DFT results

r2SCAN run on monoclinic La1 Mg1 O6 Sr1 Ta1 [#7] finished: root-mean-square displacement of strontium atoms along a at 298 K = 0.079 Å, rms displacement of Sr along the b axis at 298 K = 0.084 Å, Sr c-axis RMS displacement at 298 K = 0.078 Å, root-mean-square displacement of lanthanum atoms along a at 298 K = 0.076 Å, rms displacement of La along the b axis at 298 K = 0.080 Å, La c-axis RMS displacement at 298 K = 0.075 Å